TaCoCuAl intermetallic (No. 99) was studied in HSE06 hybrid DFT, where its density of states within about 0.2 eV of the Fermi energy equals 0.440 states/eV per atom and its average band velocity magnitude at EF equals 4.991 10⁵ m/s.